DFT results

crystal & space group & case & functional & remark & result \\
\hline
non-crystalline InGaZnO$_4$ with an adsorbate-free surface & - & reaction NH3 → NH2* + H* (dissociative adsorption), simulation cell of area 1.16 nm² & r2SCAN+rVV10 & not checked against measurements; one patch of a glass that a learned potential made & initial-state adsorption energy ΔE$_{ads}$ (negative if energetically favourable) -1.66 eV; energy change on forming the product from the separated reactants -1.41 eV; reaction energy (from the separated reactants to the product, at the best site found) -1.63 eV \\
the gas-phase dissociative electron attachment e⁻ + TiF2(NH2) → TiF2 + NH2⁻ & - & - & CCSD(T)//ωB97X-D3(BJ) & not checked against measurements & thermodynamic threshold (T = 0 K) 3.53 eV \\
β-Si$_3$N$_4$(0001) terminated with 6.0 NH$_2$ and 6.0 NH groups per nm² & - & reaction N-H* + InMe3 → N-InMe2* + CH4 (first ligand exchange), surface supercell of 1.50 nm² & ωB97M-V//r2SCAN+rVV10 & r2SCAN+rVV10 missed its lab check on barriers & E$_a$ from the adsorbed state 1.54 eV; TS energy vs. separated reactants 0.47 eV; reverse activation barrier measured from the adsorbed final state 1.46 eV \\
reaction Ru(C6H6)(tmm)(g) + 4 NH3(g) → Ru(s) + C6H6(g) + 4 HCN(g) + 7 H2(g) & - & tmm: trimethylenemethane & CCSD(T) with measured sublimation enthalpies & - & enthalpy change of the reaction at 298 K 5.30 eV \\
polar orthorhombic (Pca21) ZrO2 with Ta on 12.5% of the cation sites and compensating vacancies on 3.12% of the cation sites & - & stress-free, one quasi-random Zr27Ta4O64 cell, uniform polarization reversal through the tetragonal structure & HSE06 on r2SCAN+rVV10 geometries & not checked against measurements & polarization reversal barrier 35.5 meV per formula unit \\
alpha-alumina & R$\bar{3}$c & Ca$_{\mathrm{Al}}$, charge -1, atom: Al with 6 O at 1.90 to 1.93 Å, 2.9 Å from the defect & r2SCAN ΔSCF & such values missed their lab check, which had only other elements & Al 2p core-level shift (CLS) referenced to the ideal bulk crystal -0.61 eV; Al 2p BE shift due to initial-state effects, relative to the perfect lattice -0.59 eV; core-hole screening component of the aluminum 2p XPS chemical shift vs. the defect-free crystal -0.02 eV \\
the gas-phase reaction NiCl2(py) → NiCl2 + pyridine & - & py: pyridine & r2SCAN-D4//PBE0-D3(BJ) & this method missed its lab check & BDE at 298 K 133.5 kJ/mol \\
niobium trialuminide & I4/mmm & fluorine trapped by the niobium vacancy, fluorine with 2 Al in its first coordination shell & RPBE on rescaled r2SCAN geometries & not checked against measurements & interstitial F–vacancy binding energy without zero-point correction (positive = attractive) 2.37 eV; trapping energy of interstitial fluorine at the vacancy (positive if trapping is favourable, including r2SCAN zero-point energy) 2.40 eV \\
gas-phase reaction GaBr3(SMe2) → GaBr3 + Me2S & - & - & a collision-limit estimate on ωB97M(2)//PBE0-D3(BJ) & not checked against measurements & log10 of an upper bound on the high-pressure rate constant in s⁻¹ at 200 °C 6.3; log10 of an upper bound on the high-pressure rate constant in s⁻¹ at 300 °C 8.4; log10 of an upper bound on the high-pressure rate constant in s⁻¹ at 400 °C 9.8 \\
the gas-phase reaction PH2(NiPr2) → PH2 + NiPr2 & - & - & r2SCAN-D4//PBE0-D3(BJ) & not checked against measurements & BDE at 298 K 236.3 kJ/mol \\
non-crystalline SiO$_2$ with 4.1 surface OH groups per square nanometer & - & reaction Ru(PhEt)(Et-chd) → Ru(PhEt)* + Et-chd (Ru(PhEt)(Et-chd) = (1-ethyl-1,4-cyclohexadiene)(ethylbenzene)ruthenium) at a full inhibitor layer of (dimethylamino)trimethylsilane (bound by SiMe3(NMe2) + H* → SiC3H9* + C2H7N; 2.8 per nm²), supercell area of 1.45 nm² & optB88-vdW//r2SCAN+rVV10 & not checked against measurements; one patch of a glass that a learned potential made; other bonds change too; the slab has a lower form & energy of the separated products relative to the separated reactants 1.45 eV \\
otherwise H-covered Si(001)-2×1 & - & band of the antisymmetric deformation of SiH3 bonded to Si (4 modes per cell) at the reacting site after the step Si2H6(g) → SiH3* + SiH3* (at the two atoms of one dimer (bare Si and bare Si)), 2.4 nm² cell & DFT (PBEsol) & not checked against measurements; the product may have lower forms & IR intensity per cell with the field normal to the surface 2.9 km/mol \\
Si-terminated TiSi(210) (unit cell with b < c < a) with an adsorbed layer of CHC & - & A = 0.97 nm² & rev-vdW-DF2 & the surface itself rearranges; lies above a mixture of thinner and denser layers in rev-vdW-DF2 & work function Φ at 5.1 nm⁻² 4.29 eV; Δq$_{Bader}$ per adsorbate (mean, negative for electron gain) at 5.1 nm⁻² -1.91 e \\
the reaction Ir(CH2CHCH2)* → Ir(CH2CCH2)* + H* on Si-terminated IrSi(011) (axes b < a < c) & - & - & harmonic transition-state theory on r2SCAN+rVV10//rev-vdW-DF2 & the same calculation in rev-vdW-DF2 missed its lab check on barriers; the barrier may be too low, as DFT didn't follow the whole path & log10 of the forward rate constant in s⁻¹ at 200 °C 0.4; log10 of the forward rate constant in s⁻¹ at 300 °C 2.5; log10 of the forward rate constant in s⁻¹ at 400 °C 4.0; log10 of the reverse rate constant in s⁻¹ at 300 °C, per site at unit coverages 7.9 \\
AsH$_2$Br⁺ → AsHBr⁺ + H (gas phase) & - & - & ωB97M-V//ωB97X-D3(BJ) & not checked against measurements & dissociation energy at 0 K 2.01 eV \\
monoclinic zirconia & - & (N$_{\mathrm{O}}$–H$_{\mathrm{i}}$) defect complex, charge +1, spin 1/2, on the O site with 3 Zr at a mean 2.09 Å, about C1 symmetry, nucleus: Zr with 6 O at 2.05 to 2.23 Å and 1 N at 2.37 Å, 2.37 Å from the atom with the most spin & hybrid DFT (HSE06) & this charge is never the stable one; the isotropic part is numerically unsure by about 3 MHz; the isotropic part lacks core polarization & ⁹¹Zr isotropic hyperfine coupling constant -5.74 MHz \\
Ruddlesden–Popper (RP) compound Sr$_5$Ti$_4$O$_{13}$ & - & (001) film at +1% biaxial strain, space group Cmc21, the ideal Ruddlesden-Popper cell's axes a ≤ b & PBEsol on r2SCAN+rVV10 geometries & not checked against measurements; its symmetry isn't settled & average oxygen Born charge along a -3.07 e; average Z*$_{bb}$(O) -3.07 e; mean oxygen Born dynamical charge along c -3.01 e \\
a-In–Ga–Zn–O with cation ratio In:Ga:Zn = 3:1:1 & - & O atom (neighbours In at 2.06 Å (which has 5 O), In at 2.11 Å (4 O), In at 2.13 Å (5 O); 3.67 Å from the defect) at an O vacancy (charge +1; the missing O was bonded to 3 In; nearest metals In at 1.9 Å, In at 2.1 Å, In at 2.7 Å, Zn at 3.2 Å and In at 3.6 Å) & HSE06 on r2SCAN geometries & not checked against measurements; a learned potential made the glass; this form is never the stable one in HSE06 & isotropic ¹⁷O hyperfine constant a$_{iso}$ -20.5 MHz; smallest-magnitude ¹⁷O A-tensor principal component -11.6 MHz; intermediate-magnitude ¹⁷O A-tensor principal component -11.9 MHz; principal ¹⁷O hyperfine coupling constant of largest magnitude -38.0 MHz \\
gaseous InF2(CH3) & - & - & RPBE//r2SCAN+rVV10 & only r2SCAN+rVV10 has a lab check's verdict & dimerisation energy per dimer formed, with bound dimers negative -1.46 eV \\
orthorhombic nickel monosilicide & Pnma & diffusion of the Nb$_{\mathrm{Ni}}$-V$_{\mathrm{Ni}}$ complex, path: the lowest for long-range travel along one line & RPBE & a rival form or path lies close; not checked against measurements & volume of migration, defined as +∂E$_m$/∂p 3.5 Å^3; slope of migration energy vs. tensile biaxial strain in the (001) plane -133 meV/%; strain derivative of the migration barrier for uniaxial stress along [100] (tensile strain positive) -137 meV/% \\
3C-silicon carbide & - & Cu$_{\mathrm{C}}$, relaxed off-site Cu, interstitial–vacancy-like configuration, defect charge +3, excluding scattering by free electrons and holes & r2SCAN + T-matrix and Boltzmann transport & this method missed its lab check on dopants that give free carriers; the defect's scattering is probably a little low; may not be converged in the phonon mesh; rough, as it's largely extrapolated to long waves & phononic thermal conductivity at 300 K with 1 × 10²¹ defects per cubic centimetre 66.8 W m-1 K-1 \\
HZO & Pc & (Al$_{\mathrm{Hf}}$–C$_{\mathrm{O}}$) defect complex, chemically ordered alloy, most stable configuration at every charge state & DD-r2SCAN & not checked against measurements & (+3/0) thermodynamic transition level above the valence band edge 3.74 eV; rate of change with pressure of E$_T$ − E$_V$ for the (+3/0) level 1 meV/GPa; pressure coefficient of the depth of the (+3/0) charge transition level below the conduction band edge 13 meV/GPa \\
gallium arsenide & F$\bar{4}$3m & substitutional Sb on the Ga sublattice at an anti-phase boundary on (110), translated along the interface relative to the ideal geometry, total charge 0 & HSE06 on r2SCAN geometries (VASP) & not checked against measurements; the reference site may not be converged & segregation energy at the site closest to the fault plane (negative = bound) -0.588 eV \\
an O vacancy near the interface of orthorhombic Hf0.5Zr0.5O2(100) on amorphous SiO2 & - & 5.7 Å into the amorphous SiO2 from interface 1, at a site bonded to 2 Si & TASK & one site in one model; a metastable level in HSE06; includes a wider rearrangement of the stack; not converged with the cell's size; the same calculation in HSE06 missed its lab check & E$_t$ − E$_V$ (+2/+1, o-Hf$_{0.5}$Zr$_{0.5}$O$_2$) 2.92 eV; E$_t$ − E$_V$ (+1/0, o-Hf$_{0.5}$Zr$_{0.5}$O$_2$) 3.31 eV \\
a-In-Ga-O (cation ratio In:Ga = 3:1) & - & O atom (neighbours In at 2.07 Å (which has 6 O), In at 2.07 Å (5 O), In at 2.11 Å (6 O)), quenched structure 4, no defects & HSE06 ΔSCF on r2SCAN geometries & not checked against measurements; a learned potential made the glass & ΔE$_B$(O 1s) with respect to the pristine-film O average -0.35 eV \\
gas-phase reaction CH2CHCHCCCH2 → CH2CCHCCCH2 + H & - & - & r2SCAN-D4//PBE0-D3(BJ) & not checked against measurements & heat of reaction, ΔH, at 298 K 363.6 kJ/mol \\
bare Mo(110) & - & ordered monolayer of the phosphonic acid C12H27O3P (R-PO(OH)2 → RPO3* + H2, R = dodecyl) & optB88-vdW on rev-vdW-DF2 geometries & this kind of calculation missed its lab check & surface coverage that minimizes the energy per molecule (out of 3.58, 4.09 and 4.77) 3.58 molecules/nm² \\
the reaction CH2OH* → CH2* + OH* on Al/Ni-terminated NiAl(110) & - & - & rev-vdW-DF2 & - & C–O distance in the transition state, breaking bond 2.11 Å; magnitude of the imaginary vibrational wavenumber at the saddle point, slab kept rigid 284 cm⁻¹; net Bader charge of the adsorbate at the transition state -1.02 e; zero-point vibrational energy correction to the forward reaction barrier -0.12 eV \\
2H-tungsten diselenide & - & (N$_{\mathrm{Se}}$–H$_{\mathrm{i}}$) defect complex, 2H polytype, at the measured lattice, charge 0, C3v symmetry, local vibrational mode: the 5th highest of 5, mostly of atoms other than the defect's H and N, in a phonon gap & DFT (r2SCAN) & - & squared amplitude of the normalized mass-weighted eigenvector on a W atom 2.10 Å from the defect N, largest of 3 such values 0.25; 2nd largest fractional contribution to the mode kinetic energy among the 3 W neighbours 2.10 Å away from the N of the defect 0.20; fraction of the mode's kinetic energy on a W atom 2.10 Å from the defect's N atom (3rd largest fraction among 3 such atoms) 0.19 \\
ferroelectric Pca2_1 Hf$_{0.5}$Zr$_{0.5}$O$_2$(001) film sandwiched between Ni(110) electrodes under short-circuit conditions & - & monodomain ordered-alloy ferroelectric 8 cation layers thick, fcc Ni constrained to its in-plane lattice, abrupt interfaces, polarization with respect to Fm-3m fluorite & PBEsol on r2SCAN+rVV10 geometries & the same calculation in HSE06 missed its lab check & n-type Schottky barrier with polarisation pointing away from the interface 1.67 eV; electron Schottky barrier height with polarization pointing toward the interface 2.19 eV; hole Schottky barrier height with polarization pointing away from the interface 2.39 eV; p-type Schottky barrier with polarisation pointing towards the interface 1.87 eV \\
the gas-phase reaction MoO2Br2 + Si(NH2)4 → MoO(OSi(NH2)3)(NH2)Br2 & - & second reactant: a molecular model of an amino group; surface modeled: silicon nitride & transition-state theory with Eckart tunneling on ωB97M-V//ωB97X-D3(BJ) (ωB97X-V for some structures) & not checked against measurements; another of the model's groups binds in the highest saddle, which may lie too low; overstated, as the saddle lies below the reactants & log10 rate constant (cm3 molecule-1 s-1, 100 °C, high-P limit) -15.2; log10 rate constant (cm3 molecule-1 s-1, 200 °C, high-P limit) -15.5; log10 rate constant (cm3 molecule-1 s-1, 300 °C, high-P limit) -15.6; log10 rate constant (cm3 molecule-1 s-1, 400 °C, high-P limit) -15.6 \\
perovskite SrTiO3 with 1 Ga for Ti and 1 Ta for Ti in 8 formula units & - & lowest arrangement found, stress-free, space group R3, pseudocubic axes a ≤ b ≤ c & DFT (PBEsol) & not checked against measurements; functionals disagree on whether it's polar; the cell is polar, so this may be a frozen ferroelectric's response; omits the quantum motion that keeps real SrTiO3 non-polar; includes local shifts around the defects & ionic dipole moment per unit volume from formal charges 9.0 μC/cm² \\